Within rev-vdW-DF2, the reaction hfac* → CHC(CF3)O* + CF3CO* on Rh(100) (hfac: hexafluoroacetylacetonate) (remark: this method missed its lab check) is found to have an intrinsic activation energy of the surface step, from the adsorbed reactant of 0.60 eV.